With HSE06 hybrid DFT, we obtain for a Si–Ge defect pair (Si$_{\mathrm{Al}}$–Ge$_{\mathrm{Al}}$) in AlN (lowest-energy structure taken separately for each charge) (remark: not checked against measurements) a minimum principal component of the elastic dipole tensor for q = 0 (positive = expansive) of 0.6 eV, a second-largest principal component of the elastic dipole tensor for charge state 0 (positive if the defect expands the lattice) of 1.3 eV and an elastic dipole tensor, max. principal value (q = 0, > 0 for expansion) of 15.8 eV.
Calculations on Mn on the Mg site in MgO (lowest-energy structure taken separately for each charge) with HSE06 hybrid DFT (remark: the supercell may bias an open shell's anisotropy; not checked against measurements) yield a lowest diagonal component of the elastic dipole tensor in its principal axes, for charge state +1 and a Fermi level at the valence band edge (positive if it swells the crystal) of -1.2 eV, an intermediate principal double-force moment of the defect (elastic dipole, positive = expansive), charge +1, Fermi level at the top of the valence band of -1.2 eV and a maximum eigenvalue of the elastic dipole tensor P$_{ij}$ for q = +1 and E$_{F}$ = E$_{VBM}$ (positive = expansive) of 4.4 eV.
Calculations on a N interstitial in InGaZnO$_{4}$ [P2/m, no. 10] (ordered-cation model, at the energy minimum of the migration pathway) with DFT (PBEsol) (remark: a rival form or path lies close; not checked against measurements) yield a lowest diagonal component of the elastic dipole tensor in its principal axes, for charge state -1 and a Fermi level at the valence band edge (positive if it swells the crystal) of 2.6 eV, an intermediate principal double-force moment of the defect (elastic dipole, positive = expansive), charge -1, Fermi level at the top of the valence band of 11.3 eV and a maximum eigenvalue of the elastic dipole tensor P$_{ij}$ for q = -1 and E$_{F}$ = E$_{VBM}$ (positive = expansive) of 20.5 eV.
Calculations on Sn on Ru's site in hcp Ru [P63/mmc] with DFT (PBEsol) (remark: this method missed its lab check) yield an algebraically smallest eigenvalue of P$_{ij}$, the elastic dipole tensor (positive if the crystal expands) of 10.9 eV, a second-largest principal component of the elastic dipole tensor (positive if the defect expands the lattice) of 10.9 eV and a maximum eigenvalue of the elastic dipole tensor P$_{ij}$ (positive = expansive) of 16.2 eV.